Compound; System; Functional; Remark; Result
gaseous Ph; name: phenyl radical; PBE0-D3(BJ)//ωB97X-D3(BJ); not checked against measurements; "IP_vert 9.16 eV; EA (vertical) 0.49 eV; vertical detachment energy (VDE) of the anion 1.29 eV"
gaseous HfMeF2; name: difluoro(methyl)hafnium; B2GP-PLYP-D3(BJ)//ωB97X-D3(BJ); not checked against measurements; "IP_vert 7.72 eV; adiabatic ionization energy 7.30 eV; EA (vertical) 0.88 eV; adiabatic electron affinity 0.93 eV; vertical detachment energy (VDE) of the anion 0.98 eV"
gaseous Sn(NEtMe)2; name: bis(ethylmethylamido)tin; ωB97M-V//ωB97X-D3(BJ); not checked against measurements; "IP_vert 7.48 eV; adiabatic ionization energy 6.99 eV; EA (vertical) 0.10 eV; adiabatic electron affinity 0.46 eV; vertical detachment energy (VDE) of the anion 0.73 eV"
gaseous WO; name: tungsten monoxide; ωB97M-V//ωB97X-D3(BJ); "not checked against measurements; a ground state's spin is unsure"; "IP_vert 8.09 eV; adiabatic ionization energy 8.07 eV"
gaseous MoOClI; name: chloroiodooxomolybdenum; ωB97M-V//ωB97X-D3(BJ); "not checked against measurements; spin-contaminated"; IP_vert 9.24 eV
gaseous Ti(NH2)3; name: triamidotitanium; B2GP-PLYP-D3(BJ)//ωB97X-D3(BJ); not checked against measurements; "IP_vert 6.35 eV; adiabatic ionization energy 6.26 eV"
gaseous MoCpH(CO); name: carbonyl(cyclopentadienyl)hydridomolybdenum; ωB97M-V//ωB97X-D3(BJ); not checked against measurements; "IP_vert 6.87 eV; adiabatic ionization energy 6.66 eV; EA (vertical) 0.88 eV"
gaseous HfF3; name: hafnium trifluoride; CCSD(T)//ωB97X-D3(BJ); not checked against measurements; "IP_vert 8.32 eV; adiabatic ionization energy 8.03 eV; EA (vertical) 1.30 eV; adiabatic electron affinity 1.33 eV; vertical detachment energy (VDE) of the anion 1.40 eV"
gaseous GaH2(OEt); name: ethoxodihydridogallium; r2SCAN-D4//ωB97X-D3(BJ); not checked against measurements; "IP_vert 9.80 eV; adiabatic ionization energy 8.98 eV; adiabatic electron affinity 0.40 eV; vertical detachment energy (VDE) of the anion 1.24 eV"
gaseous MoH2F4; name: tetrafluorodihydridomolybdenum; ωB97M-V//ωB97X-D3(BJ); not checked against measurements; "IP_vert 12.05 eV; ionization energy (adiabatic, cation rearranged) 8.16 eV; EA (vertical) 2.82 eV; adiabatic electron affinity 3.43 eV; vertical detachment energy (VDE) of the anion 3.94 eV"
gaseous HfCl3(OCH2CF3); name: trichloro(2,2,2-trifluoroethoxo)hafnium; B2GP-PLYP-D3(BJ)//ωB97X-D3(BJ); not checked against measurements; "IP_vert 11.82 eV; ionization energy (adiabatic, cation rearranged) 10.68 eV; EA (vertical) -0.09 eV; adiabatic electron affinity 0.87 eV; vertical detachment energy (VDE) of the anion 2.39 eV"
gaseous InF3(thf); name: trifluoro(tetrahydrofuran)indium; PBE0-D3(BJ)//ωB97X-D3(BJ); not checked against measurements; "IP_vert 11.19 eV; ionization energy (adiabatic, cation rearranged) 9.51 eV; EA (vertical) 0.26 eV; electron affinity (adiabatic, anion in loosely held pieces) 1.59 eV; anion VDE (anion is a weakly bound complex of fragments) 3.92 eV"
gaseous MgF; name: magnesium monofluoride; PBE0-D3(BJ)//ωB97X-D3(BJ); not checked against measurements; "IP_vert 8.03 eV; adiabatic ionization energy 7.97 eV; EA (vertical) 1.28 eV; adiabatic electron affinity 1.32 eV; vertical detachment energy (VDE) of the anion 1.37 eV"
gaseous TaCpCl4; name: tetrachloro(cyclopentadienyl)tantalum; ωB97M-V//ωB97X-D3(BJ); not checked against measurements; "IP_vert 10.03 eV; adiabatic ionization energy 9.24 eV; EA (vertical) 2.17 eV; adiabatic electron affinity 2.44 eV; vertical detachment energy (VDE) of the anion 2.61 eV"
gaseous GeCl2(NH3); name: amminedichlorogermanium; CCSD(T)//ωB97X-D3(BJ); not checked against measurements; "IP_vert 9.36 eV; adiabatic ionization energy 8.68 eV; electron affinity (adiabatic, anion in loosely held pieces) 0.86 eV; anion VDE (anion is a weakly bound complex of fragments) 1.93 eV"
gaseous IrCl(OH); name: chloro(hydroxo)iridium; CCSD(T)//ωB97X-D3(BJ); "not checked against measurements; not a one-electron transition, so may not be a spectrum's first strong band"; IP_vert 9.68 eV
gaseous MoHCl4; name: tetrachlorohydridomolybdenum; CCSD(T)//ωB97X-D3(BJ); not checked against measurements; "IP_vert 8.73 eV; ionization energy (adiabatic, cation rearranged) 8.23 eV; EA (vertical) 2.86 eV; adiabatic electron affinity 3.55 eV; vertical detachment energy (VDE) of the anion 3.89 eV"
gaseous Mo(acac)2; name: bis(acetylacetonato)molybdenum; ωB97M-V//ωB97X-D3(BJ); not checked against measurements; "IP_vert 6.43 eV; adiabatic ionization energy 5.93 eV"
gaseous HfCl3(NMe2); name: trichloro(dimethylamido)hafnium; ωB97M-V//ωB97X-D3(BJ); not checked against measurements; "IP_vert 9.14 eV; adiabatic ionization energy 8.55 eV; adiabatic electron affinity 0.60 eV; vertical detachment energy (VDE) of the anion 1.65 eV"
gaseous SnCl3(OEt); name: trichloro(ethoxo)tin; B2GP-PLYP-D3(BJ)//ωB97X-D3(BJ); not checked against measurements; "IP_vert 10.76 eV; EA (vertical) 0.90 eV; adiabatic electron affinity 2.22 eV; vertical detachment energy (VDE) of the anion 3.48 eV"
gaseous Sb(OEt); name: ethoxoantimony; CCSD(T)//ωB97X-D3(BJ); not checked against measurements; "IP_vert 7.72 eV; adiabatic ionization energy 7.57 eV; EA (vertical) 1.02 eV; adiabatic electron affinity 1.16 eV; vertical detachment energy (VDE) of the anion 1.19 eV"
gaseous Ta(NtBu)(NEtMe)2; name: (tert-butylimido)bis(ethylmethylamido)tantalum; r2SCAN-D4//ωB97X-D3(BJ); not checked against measurements; "IP_vert 6.29 eV; ionization energy (adiabatic, cation rearranged) 5.55 eV; EA (vertical) 0.32 eV; adiabatic electron affinity 0.43 eV; vertical detachment energy (VDE) of the anion 0.45 eV"
gaseous AlCl3(CO); name: carbonyltrichloroaluminium; ωB97M-V//ωB97X-D3(BJ); not checked against measurements; "IP_vert 11.44 eV; adiabatic ionization energy 10.84 eV; EA (vertical) 0.35 eV; adiabatic electron affinity 1.57 eV; vertical detachment energy (VDE) of the anion 2.75 eV"
gaseous ZrCpBr3; name: tribromo(cyclopentadienyl)zirconium; B2GP-PLYP-D3(BJ)//ωB97X-D3(BJ); not checked against measurements; "IP_vert 9.48 eV; adiabatic ionization energy 9.17 eV; EA (vertical) 0.76 eV; adiabatic electron affinity 1.22 eV; vertical detachment energy (VDE) of the anion 1.49 eV"
gaseous MoCl3Br; name: bromotrichloromolybdenum; CCSD(T)//ωB97X-D3(BJ); not checked against measurements; "IP_vert 8.73 eV; adiabatic ionization energy 8.67 eV; EA (vertical) 2.04 eV; adiabatic electron affinity 2.84 eV; vertical detachment energy (VDE) of the anion 3.48 eV"
gaseous ScCl2(NHMe); name: dichloro(methylamido)scandium; PBE0-D3(BJ)//ωB97X-D3(BJ); not checked against measurements; "IP_vert 9.29 eV; adiabatic ionization energy 8.58 eV; EA (vertical) 0.88 eV; adiabatic electron affinity 1.09 eV; vertical detachment energy (VDE) of the anion 1.30 eV"
gaseous BH(NEtMe); name: (ethylmethylamido)hydridoboron; PBE0-D3(BJ)//ωB97X-D3(BJ); not checked against measurements; "IP_vert 7.55 eV; adiabatic ionization energy 6.30 eV"
gaseous BH2(NH3); name: amminedihydridoboron; CCSD(T)//ωB97X-D3(BJ); not checked against measurements; "IP_vert 6.10 eV; adiabatic ionization energy 5.61 eV; electron affinity (adiabatic, anion in loosely held pieces) 1.54 eV; anion VDE (anion is a weakly bound complex of fragments) 1.48 eV"
gaseous pyrazine; -; B2GP-PLYP-D3(BJ)//ωB97X-D3(BJ); -; "IP_vert 9.43 eV; adiabatic ionization energy 9.27 eV"
gaseous SnCl2(NH3); name: amminedichlorotin; PBE0-D3(BJ)//ωB97X-D3(BJ); not checked against measurements; "IP_vert 9.07 eV; adiabatic ionization energy 8.65 eV; electron affinity (adiabatic, anion in loosely held pieces) 0.97 eV; anion VDE (anion is a weakly bound complex of fragments) 1.98 eV"
gaseous BCl2(NSi2H6); name: dichloro(disilylamino)borane; ωB97M-V//ωB97X-D3(BJ); -; IP_vert 10.46 eV
gaseous SiF2(SH); name: difluoro(sulfanyl)silicon; B2GP-PLYP-D3(BJ)//ωB97X-D3(BJ); not checked against measurements; "IP_vert 9.21 eV; adiabatic ionization energy 7.88 eV; EA (vertical) 1.42 eV; adiabatic electron affinity 2.25 eV; vertical detachment energy (VDE) of the anion 2.93 eV"